When the reaction O-H* + Si(NCO)4 → O-Si(NCO)3* + HNCO at a full inhibitor layer of (dimethylamino)trimethylsilane (bound by SiMe3(NMe2) + H* → SiC3H9* + C2H7N; 2.8 per nm²), less one molecule per cell, on a-SiO₂ with an OH site density of 4.1 sites/nm² (1.45 nm² surface unit cell, gas-phase pressure of 10 Pa) is calculated with transition-state theory on r²SCAN+rVV10 (remark: not checked against measurements; one patch of a glass that a learned potential made; the slab has a lower form; with estimated vibrations), the log10(r_net / s⁻¹) per site at 150 °C, competing reactions neglected is -10.8, the log10(r_net / s⁻¹) per site at 250 °C, competing reactions neglected is -9.3 and the log10(r_net / s⁻¹) per site at 350 °C, competing reactions neglected is -8.2.

We ran transition-state theory on optB88-vdW//r²SCAN+rVV10 on the reaction Mo(CO)6 → Mo(CO)5* + CO* at a full inhibitor layer of bis(dimethylamino)dimethylsilane (bound by SiMe2(NMe2)2 → SiC4H12N* + C2H6N*; 1.1 per nm²) on clean TiN(100) (1.78 nm² surface unit cell, gas-phase pressure of 10 Pa) (remark: not checked against measurements; no saddle was found; the product can fall back, so it assumes a further step that takes 1 s; the products lie above the transition state; with estimated vibrations) and found that its log10(r_net / s⁻¹) per site at 150 °C, competing reactions neglected is -11.3, its log10(r_net / s⁻¹) per site at 250 °C, competing reactions neglected is -12.1 and its log10(r_net / s⁻¹) per site at 350 °C, competing reactions neglected is -12.7.

When the reaction Hf(MeCp)2Me(OMe) → Hf(MeCp)2(OMe)* + Me* (Hf(MeCp)2Me(OMe) = methoxo(methyl)bis(methylcyclopentadienyl)hafnium) on fluorine-functionalized amorphous HfO₂ at a coverage of 6.7 F/nm² (1.19 nm² surface unit cell, gas-phase pressure of 10 Pa) is calculated with transition-state theory on optB88-vdW//r²SCAN+rVV10 (remark: r2SCAN+rVV10 missed its lab check on sticking probabilities; a lower path may exist; crowded by its periodic images; one patch of a glass that a learned potential made; the product can fall back, so it assumes a further step that takes 1 s; the slab has a lower form), the log10(r_net / s⁻¹) per site at 150 °C, competing reactions neglected is -4.9, the log10(r_net / s⁻¹) per site at 250 °C, competing reactions neglected is -3.9, the log10(r_net / s⁻¹) per site at 350 °C, competing reactions neglected is -4.4 and the log10(r_net / s⁻¹) per site at 450 °C, competing reactions neglected is -6.0.

We ran transition-state theory on optB88-vdW//r²SCAN+rVV10 on the reaction Ru(tmm)(CO)3 → Ru(tmm)(CO)2* + CO (Ru(tmm)(CO)3 = tricarbonyl(trimethylenemethane)ruthenium) on β-Si₃N₄(0001) with Cl and NH coverages of 6.0 and 6.0 nm⁻² (1.50 nm² surface unit cell, gas-phase pressure of 10 Pa) (remark: r2SCAN+rVV10 missed its lab check on sticking probabilities) and found that its log10(r_net / s⁻¹) per site at 150 °C, competing reactions neglected is -14.9, its log10(r_net / s⁻¹) per site at 250 °C, competing reactions neglected is -11.9, its log10(r_net / s⁻¹) per site at 350 °C, competing reactions neglected is -9.8 and its log10(r_net / s⁻¹) per site at 450 °C, competing reactions neglected is -8.3.

We ran transition-state theory on rev-vdW-DF2//r²SCAN+rVV10 on the reaction Ru(C5H5)(CO)2* + H2 → RuH(C5H5)(CO)2* + H* (with that H on an atom that held the fragment) on amorphous TiO₂ (4.1 OH/nm²) after O-H* + RuCpEt(CO)2 → O-Ru(C₅H₅)(CO)₂* + C₂H₆ (1.46 nm² surface unit cell, gas-phase pressure of 10 Pa) (remark: not checked against measurements; a by-product's leaving isn't counted; a product has no bond to the surface, and might desorb; one patch of a glass that a learned potential made; other bonds change too; the product can fall back, so it assumes a further step that takes 1 s) and found that its log10(r_net / s⁻¹) per site at 150 °C, competing reactions neglected is -11.6, its log10(r_net / s⁻¹) per site at 250 °C, competing reactions neglected is -8.7, its log10(r_net / s⁻¹) per site at 350 °C, competing reactions neglected is -7.2 and its log10(r_net / s⁻¹) per site at 450 °C, competing reactions neglected is -7.4.

We ran transition-state theory on r²SCAN+rVV10 on the reaction C6H5S* + H2O → PhSH + OH* at a full inhibitor layer of benzenethiol (bound by PhSH → C6H5S* + ½ H2; 2.0 per nm²) on clean W(110) surface (1.48 nm² surface unit cell, gas-phase pressure of 10 Pa) (remark: this method missed its lab check on layers' densities and losses; the loss may only thin the layer) and found that its log10(r_net / s⁻¹) per site at 150 °C, competing reactions neglected is -35.4, its log10(r_net / s⁻¹) per site at 250 °C, competing reactions neglected is -27.1, its log10(r_net / s⁻¹) per site at 350 °C, competing reactions neglected is -21.5 and its log10(r_net / s⁻¹) per site at 450 °C, competing reactions neglected is -17.4.

When the reaction Ru(EtCp)(dmpd) → C14H19Ru* + H* (by C-H scission, with the H going to the surface's N; Ru(EtCp)(dmpd) = (2,4-dimethylpentadienyl)(ethylcyclopentadienyl)ruthenium) on bare cubic TaN(100), distorted (1.54 nm² surface unit cell, gas-phase pressure of 10 Pa) is calculated with transition-state theory on r²SCAN+rVV10 (remark: this method missed its lab check on sticking probabilities; a higher saddle may lie on the way; a structure isn't fully relaxed; crowded by its periodic images; its electronic state is in doubt; the adsorbed molecule has a nearly broken bond; the ideal slab's distortion is peculiar to this cell; the product can fall back, so it assumes a further step that takes 1 s; with estimated vibrations), the log10(r_net / s⁻¹) per site at 150 °C, competing reactions neglected is -6.0, the log10(r_net / s⁻¹) per site at 250 °C, competing reactions neglected is -4.4, the log10(r_net / s⁻¹) per site at 350 °C, competing reactions neglected is -3.5 and the log10(r_net / s⁻¹) per site at 450 °C, competing reactions neglected is -2.8.

We ran transition-state theory on optB88-vdW//r²SCAN+rVV10 on the reaction InCp → C5H4In* + H* (by C-H scission; InCp = (cyclopentadienyl)indium) at a full inhibitor layer of (dimethylamino)trimethylsilane (bound by SiMe3(NMe2) → SiC5H14N* + ½ H2; 2.0 per nm²) on clean Mo(110) surface (1.54 nm² surface unit cell, gas-phase pressure of 10 Pa) (remark: not checked against measurements; a higher saddle may lie on the way; from a constrained structure, not a true saddle; the inhibitors move aside, over an unknown barrier; the top may be a constrained point on the way into the layer; with estimated vibrations) and found that its log10(r_net / s⁻¹) per site at 150 °C, competing reactions neglected is -1.6, its log10(r_net / s⁻¹) per site at 250 °C, competing reactions neglected is -1.3 and its log10(r_net / s⁻¹) per site at 350 °C, competing reactions neglected is -1.1.

We ran transition-state theory on rev-vdW-DF2//r²SCAN+rVV10 on the reaction Ru(EtCp)2 → C14H17Ru* + H* (by C-H scission; Ru(EtCp)2 = bis(ethylcyclopentadienyl)ruthenium) at a full inhibitor layer of (dimethylamino)trimethylsilane (bound by SiMe3(NMe2) → SiC5H14N* + ½ H2; 2.0 per nm²), less one molecule per cell, on bare Rh(111) (0.99 nm² cell, gas at 10 Pa) (remark: not checked against measurements; assumes that the H is carried off; crowded by its periodic images; its electronic state is in doubt; r2SCAN+rVV10's magnetism here may be an artefact; with estimated vibrations) and found that its log10(r_net / s⁻¹) per site at 150 °C, competing reactions neglected is 3.3, its log10(r_net / s⁻¹) per site at 250 °C, competing reactions neglected is 2.4 and its log10(r_net / s⁻¹) per site at 350 °C, competing reactions neglected is 1.8.

We ran transition-state theory on r²SCAN+rVV10 on the reaction [C2H3O2]* + Ru(tmm)(CO)3 → [C2H3O2]Ru(tmm)(CO)2* + CO (Ru(tmm)(CO)3 = tricarbonyl(trimethylenemethane)ruthenium) at a full inhibitor layer of acetic acid (bound by AcOH → C2H3O2* + ½ H2; 7.2 per nm²) on bare Pt(111) (1.67 nm² cell, gas at 10 Pa) (remark: not checked against measurements; an unconfirmed saddle; with estimated vibrations) and found that its log10(r_net / s⁻¹) per site at 150 °C, competing reactions neglected is -22.7, its log10(r_net / s⁻¹) per site at 250 °C, competing reactions neglected is -18.8 and its log10(r_net / s⁻¹) per site at 350 °C, competing reactions neglected is -16.0.

We ran transition-state theory on optB88-vdW//r²SCAN+rVV10 on the reaction Hf(NMe2)4 → C8H23HfN4* + H* (by C-H scission; Hf(NMe2)4 = tetrakis(dimethylamido)hafnium) on clean RuO₂(110) (1.18 nm² surface unit cell, gas-phase pressure of 10 Pa) (remark: r2SCAN+rVV10 missed its lab check on sticking probabilities; its electronic state is in doubt; r2SCAN+rVV10's magnetism here may be an artefact; the product can fall back, so it assumes a further step that takes 1 s; with estimated vibrations) and found that its log10(r_net / s⁻¹) per site at 150 °C, competing reactions neglected is 3.0, its log10(r_net / s⁻¹) per site at 250 °C, competing reactions neglected is 2.4, its log10(r_net / s⁻¹) per site at 350 °C, competing reactions neglected is 2.0 and its log10(r_net / s⁻¹) per site at 450 °C, competing reactions neglected is 1.7.

We ran transition-state theory on r²SCAN+rVV10 on the reaction MoO2(acac)* + H2 → MoHO(OH)(acac)* on amorphous MoO3 with 4.1 OH per nm² (a model of molybdenum's native oxide), carrying the product of O-H* + MoO2(acac)2 → O-MoO2(acac)* + Hacac (1.46 nm² surface unit cell, gas-phase pressure of 10 Pa) (remark: not checked against measurements; a structure isn't fully relaxed; one patch of a glass that a learned potential made; the precursor's own reaction is doubtful; the product can fall back, so it assumes a further step that takes 1 s; with estimated vibrations) and found that its log10(r_net / s⁻¹) per site at 150 °C, competing reactions neglected is -18.0, its log10(r_net / s⁻¹) per site at 250 °C, competing reactions neglected is -16.5, its log10(r_net / s⁻¹) per site at 350 °C, competing reactions neglected is -15.4 and its log10(r_net / s⁻¹) per site at 450 °C, competing reactions neglected is -14.7.

We ran transition-state theory on optB88-vdW//r²SCAN+rVV10 on the reaction Ru(tmm)(CO)3 → Ru(tmm)(CO)2* + CO* (Ru(tmm)(CO)3 = tricarbonyl(trimethylenemethane)ruthenium) on clean Cu(100) surface (1.01 nm² surface unit cell, gas-phase pressure of 10 Pa) (remark: r2SCAN+rVV10 missed its lab check on sticking probabilities; a higher saddle may lie on the way; the adsorbed molecule has a nearly broken bond; the product can fall back, so it assumes a further step that takes 1 s) and found that its log10(r_net / s⁻¹) per site at 150 °C, competing reactions neglected is 1.4, its log10(r_net / s⁻¹) per site at 250 °C, competing reactions neglected is 1.1, its log10(r_net / s⁻¹) per site at 350 °C, competing reactions neglected is -0.9 and its log10(r_net / s⁻¹) per site at 450 °C, competing reactions neglected is -2.5.

When the reaction [C5H14NSi]* + Ru(tmm)(CO)3 → [C5H14NSi]Ru(tmm)(CO)2* + CO (Ru(tmm)(CO)3 = tricarbonyl(trimethylenemethane)ruthenium) at a full inhibitor layer of (dimethylamino)trimethylsilane (bound by SiMe3(NMe2) → SiC5H14N* + H*; 2.7 per nm²) on bare Si-Co-Si-terminated CoSi₂(111) surface (1.10 nm² surface unit cell, gas-phase pressure of 10 Pa) is calculated with transition-state theory on optB88-vdW//r²SCAN+rVV10 (remark: not checked against measurements; from a constrained structure, not a true saddle; the final products' energy is unknown; with estimated vibrations), the log10(r_net / s⁻¹) per site at 150 °C, competing reactions neglected is -36.7, the log10(r_net / s⁻¹) per site at 250 °C, competing reactions neglected is -30.3 and the log10(r_net / s⁻¹) per site at 350 °C, competing reactions neglected is -25.9.

We ran transition-state theory on optB88-vdW//r²SCAN+rVV10 on the reaction Mo(PhEt)* + H2 → MoH(PhEt·H)* on AlN(0001), with NH2 on three in four of the top Al atoms and NH3 on the rest, carrying the product of Mo(PhEt)2 → Mo(PhEt)* + PhEt (1.00 nm² surface unit cell, gas-phase pressure of 10 Pa) (remark: not checked against measurements; a higher saddle may lie on the way; a lower path may exist; its electronic state is in doubt; the adsorbed and transition states count from slightly different forms of the surface; the path runs on past a lower product; the polar slab has an unscreened field; the precursor's own reaction is doubtful; the product can fall back, so it assumes a further step that takes 1 s; the reference surface relaxed to a lower form; with estimated vibrations) and found that its log10(r_net / s⁻¹) per site at 150 °C, competing reactions neglected is -18.5, its log10(r_net / s⁻¹) per site at 250 °C, competing reactions neglected is -16.9, its log10(r_net / s⁻¹) per site at 350 °C, competing reactions neglected is -15.8 and its log10(r_net / s⁻¹) per site at 450 °C, competing reactions neglected is -15.0.

When the reaction Hf(NMe2)4 → Hf(NMe2)3* + NMe2* (Hf(NMe2)4 = tetrakis(dimethylamido)hafnium) at a full inhibitor layer of butanal (bound by butanal → C4H7O* + ½ H2; 6.1 per nm²), less one molecule per cell, on bare Co(0001) (1.47 nm² cell, gas at 10 Pa) is calculated with transition-state theory on rev-vdW-DF2//r²SCAN+rVV10 (remark: not checked against measurements; a structure isn't fully relaxed; from a constrained structure, not a true saddle; the final products' energy is unknown; the reference layer relaxed to a lower form; with estimated vibrations), the log10(r_net / s⁻¹) per site at 150 °C, competing reactions neglected is -47.3, the log10(r_net / s⁻¹) per site at 250 °C, competing reactions neglected is -39.3 and the log10(r_net / s⁻¹) per site at 350 °C, competing reactions neglected is -33.9.

We ran transition-state theory on rev-vdW-DF2//r²SCAN+rVV10 on the reaction Ir(MeCp)(chd) → Ir(chd)* + MeCp* (Ir(MeCp)(chd) = (1,3-cyclohexadiene)(methylcyclopentadienyl)iridium) on clean Ru(0001) surface (1.01 nm² surface unit cell, gas-phase pressure of 10 Pa) (remark: this method missed its lab check on sticking probabilities; a higher saddle may lie on the way; crowded by its periodic images; the adsorbed molecule has a nearly broken bond) and found that its log10(r_net / s⁻¹) per site at 150 °C, competing reactions neglected is 4.1, its log10(r_net / s⁻¹) per site at 250 °C, competing reactions neglected is 4.1, its log10(r_net / s⁻¹) per site at 350 °C, competing reactions neglected is 4.0 and its log10(r_net / s⁻¹) per site at 450 °C, competing reactions neglected is 4.0.

We ran transition-state theory on optB88-vdW//r²SCAN+rVV10 on the reaction MoH(C5H5)2* + H2 → MoH2(C5H5)* + CpH on amorphous Ta₂O₅ with adsorbed O-MoH(C₅H₅)₂* (OH density 4.7 per nm²) from the reaction of molybdenocene dihydride with O-H* that releases H₂ (1.27 nm² surface unit cell, gas-phase pressure of 10 Pa) (remark: not checked against measurements; one patch of a glass that a learned potential made; the precursor's own reaction is doubtful; the slab has a lower form) and found that its log10(r_net / s⁻¹) per site at 150 °C, competing reactions neglected is -20.2, its log10(r_net / s⁻¹) per site at 250 °C, competing reactions neglected is -15.9, its log10(r_net / s⁻¹) per site at 350 °C, competing reactions neglected is -12.9 and its log10(r_net / s⁻¹) per site at 450 °C, competing reactions neglected is -10.7.

When the reaction [C4H9O3P]H* + MoCl5 → [C4H9O3P]MoCl4* + HCl at a full inhibitor layer of butylphosphonic acid (bound by BuPO3H2 → PC4H10O3* + H*; 2.8 per nm²) on Co native oxide surface model: wurtzite CoO(0001), 5.7 OH/nm², all bridging (1.40 nm² surface unit cell, gas-phase pressure of 10 Pa) is calculated with transition-state theory on rev-vdW-DF2//r²SCAN+rVV10 (remark: not checked against measurements; a chelated product may be lower; an unconfirmed saddle; its electronic state is in doubt; the separated products may be too high; this method nearly closes the oxide's gap; with estimated vibrations), the log10(r_net / s⁻¹) per site at 250 °C, competing reactions neglected is 4.1, the log10(r_net / s⁻¹) per site at 400 °C, competing reactions neglected is 4.1 and the log10(r_net / s⁻¹) per site at 550 °C, competing reactions neglected is 4.0.

We ran transition-state theory on r²SCAN+rVV10 on the reaction C5H4N* + H2O → pyridine + OH* at a full inhibitor layer of pyridine (bound by pyridine → C5H4N* + H*; 3.8 per nm²) on pristine C54-TiSi₂(001) (1.57 nm² surface unit cell, gas-phase pressure of 10 Pa) (remark: this method missed its lab check on layers' densities and losses; other bonds change too; the loss may only thin the layer; the slab has a lower form) and found that its log10(r_net / s⁻¹) per site at 150 °C, competing reactions neglected is -2.2, its log10(r_net / s⁻¹) per site at 250 °C, competing reactions neglected is -1.5, its log10(r_net / s⁻¹) per site at 350 °C, competing reactions neglected is -1.0 and its log10(r_net / s⁻¹) per site at 450 °C, competing reactions neglected is -0.6.

When the reaction N-H* + Ru(PhEt)(Et-chd) → N-Ru(Et-chd)(PhEt·H)* (Ru(PhEt)(Et-chd) = (1-ethyl-1,4-cyclohexadiene)(ethylbenzene)ruthenium) on a-Si₂N₂O with NH₂, OH and NH surface densities of 1.7, 3.4 and 3.4 nm⁻² (1.18 nm² surface unit cell, gas-phase pressure of 10 Pa) is calculated with transition-state theory on r²SCAN+rVV10 (remark: this method missed its lab check on sticking probabilities; a lower path may exist; crowded by its periodic images; its edge-sharing tetrahedra may be unusually reactive; one patch of a glass that a learned potential made; the product can fall back, so it assumes a further step that takes 1 s; the slab has a lower form; with estimated vibrations), the log10(r_net / s⁻¹) per site at 150 °C, competing reactions neglected is -21.0, the log10(r_net / s⁻¹) per site at 250 °C, competing reactions neglected is -20.1, the log10(r_net / s⁻¹) per site at 350 °C, competing reactions neglected is -19.5 and the log10(r_net / s⁻¹) per site at 450 °C, competing reactions neglected is -19.0.

We ran transition-state theory on r²SCAN+rVV10 on the reaction [C4H9S]* + Ru(EtCp)2 → EtCp* + [C4H9S]Ru(EtCp) (Ru(EtCp)2 = bis(ethylcyclopentadienyl)ruthenium) at a full inhibitor layer of butanethiol (bound by BuSH + NH2* → C4H9S* + NH3; 3.4 per nm²), less one molecule per cell, on Si(100)(2×1) saturated with one NH₂/H pair per dimer (all NH₂ on one side of the row) (1.18 nm² surface unit cell, gas-phase pressure of 10 Pa) (remark: not checked against measurements; a higher saddle may lie on the way; crowded by its periodic images; from a constrained structure, not a true saddle; with estimated vibrations) and found that its log10(r_net / s⁻¹) per site at 150 °C, competing reactions neglected is -37.0, its log10(r_net / s⁻¹) per site at 250 °C, competing reactions neglected is -30.6 and its log10(r_net / s⁻¹) per site at 350 °C, competing reactions neglected is -26.2.

We ran transition-state theory on r²SCAN+rVV10 on the reaction Ru(cymene)(chd·H)* + H2 → Ru(chd·H)(H2)* + cymene (with the co-reactant's H-H bond parted) on hydroxylated monoclinic ZrO2(-111), with 4.5 bridging OH per nm², carrying the product of O-H* + Ru(cymene)(chd) → O-Ru(cymene)(chd·H)* (1.33 nm² cell, gas at 10 Pa) (remark: not checked against measurements; a higher saddle may lie on the way; a lower path may exist; the adsorbed product is no minimum; the saddle covers only part of the step) and found that its log10(r_net / s⁻¹) per site at 150 °C, competing reactions neglected is -12.7, its log10(r_net / s⁻¹) per site at 250 °C, competing reactions neglected is -8.6, its log10(r_net / s⁻¹) per site at 350 °C, competing reactions neglected is -5.8 and its log10(r_net / s⁻¹) per site at 450 °C, competing reactions neglected is -3.9.

We ran transition-state theory on HSE06-D3(BJ)//r²SCAN+rVV10 on the reaction Hf(NMe2)4 → Hf(NMe2)3* + NMe2* (Hf(NMe2)4 = tetrakis(dimethylamido)hafnium) at a full inhibitor layer of (dimethylamino)trimethylsilane (bound by SiMe3(NMe2) + H* → SiC3H9* + C2H7N; 2.8 per nm²), less one molecule per cell, on hydroxylated (0001) surface of wurtzite ZnO with 5.6 bridging OH groups per nm² (1.44 nm² surface unit cell, gas-phase pressure of 10 Pa) (remark: not checked against measurements; a lower path may exist; a surface atom is drawn up, over an unknown barrier; from a constrained structure, not a true saddle; other bonds change too; the polar slab has an unscreened field; the top may be a constrained point on the way into the layer; with estimated vibrations) and found that its log10(r_net / s⁻¹) per site at 150 °C, competing reactions neglected is -6.6, its log10(r_net / s⁻¹) per site at 250 °C, competing reactions neglected is -5.7 and its log10(r_net / s⁻¹) per site at 350 °C, competing reactions neglected is -6.0.

We ran transition-state theory on r²SCAN+rVV10 on the reaction MoOCl4 → MoOCl3* + Cl* on clean NiAl(110) (0.92 nm² surface unit cell, gas-phase pressure of 10 Pa) (remark: this method missed its lab check on sticking probabilities; the product can fall back, so it assumes a further step that takes 1 s) and found that its log10(r_net / s⁻¹) per site at 150 °C, competing reactions neglected is 3.1, its log10(r_net / s⁻¹) per site at 250 °C, competing reactions neglected is 2.5, its log10(r_net / s⁻¹) per site at 350 °C, competing reactions neglected is 2.0 and its log10(r_net / s⁻¹) per site at 450 °C, competing reactions neglected is 1.7.